When a 4-atom Ag cluster on α-cristobalite SiO2(101) with 4.9 single silanols per nm² (lowest form found, unreacted with the surface) is calculated with r2SCAN+rVV10 (remark: this method missed its lab check; may include a change of the surface itself), the binding energy per atom relative to isolated adatoms (positive = bound) is 1.18 eV, the adatom detachment energy (one atom, final state an isolated adatom) is 1.88 eV, the excess energy per atom relative to the bulk metal is 1.58 eV, the E_bind per atom, free-atom reference (positive = stable) is 1.60 eV and the E_2 + E_2 − E_N (adsorbed clusters, N the total number of atoms) is 0.93 eV.